First-principles data

single oxygen vacancy with an added NH unit near the amorphous HfO₂/amorphous In₂O₃ heterointerface, at a depth of 0.6 Å in amorphous In₂O₃ from interface 1 / HSE06 (remark: one site in one model; one charge is only metastable; the glass itself may hold the carrier; includes a wider rearrangement of the stack; this method missed its lab check) / defect level (+2/+1) above EV of a-In₂O₃ 2.58 eV